Simulation summary

Calculations on Nb3TaC2Sb2 in P3m1 with GGA-PBEsol (remark: without LO-TO splitting) yield a highest phonon wavenumber at q = 0 (without LO–TO splitting) of 627 cm⁻¹.
Calculations on Mg4SiGeO8 in F-43m with RPA@r2SCAN yield a mixing energy relative to Mg2SiO4 and Mg2GeO4 in the Fd-3m structure of 2.603 meV/atom.